Calculated properties

Compound	Space group	System	Functional	Remark	Result
TcCsF₆	#166	+1.5% equibiaxial strain in (0001)	DFT (PBEsol)	doubtful: the average over energy may be far from the value at the Fermi level itself, and can even change the other way	near-Fermi-level density of states (DOS, window half-width ≈ 0.2 eV) 1.950 states/eV per atom
Pt₂Si₃	#194	uniaxially strained by +0.5% along [11-20]	AM05	-	near-Fermi-level density of states (DOS, window half-width ≈ 0.2 eV) 0.294 states/eV per atom
AlIn₄Ti₅	#123	-	hybrid DFT (HSE06)	-	near-Fermi-level density of states (DOS, window half-width ≈ 0.2 eV) 0.417 states/eV per atom
TaSnSe₄	#12	-	MS-PBEl	-	near-Fermi-level density of states (DOS, window half-width ≈ 0.2 eV) 0.389 states/eV per atom
In3Au2P5	P4/mmm	on the lattice of In3Ga2P5	WC	-	near-Fermi-level density of states (DOS, window half-width ≈ 0.2 eV) 0.440 states/eV per atom
Hf2Ge	I4/mcm	+0.5% uniaxial strain along [001]	DFT (r2SCAN)	doubtful	near-Fermi-level density of states (DOS, window half-width ≈ 0.2 eV) 0.363 states/eV per atom
WVCN	#156	ε = +1.6% along [1-100], all other strain components zero	DFT (PBEsol)	-	near-Fermi-level density of states (DOS, window half-width ≈ 0.2 eV) 0.559 states/eV per atom; strain energy 4.118 meV atom⁻¹; uniaxial stress σ (positive in tension) 8.536 GPa
Cu7Al	Fm-3m	-	r2SCAN+SOC	-	near-Fermi-level density of states (DOS, window half-width ≈ 0.2 eV) 0.239 states/eV per atom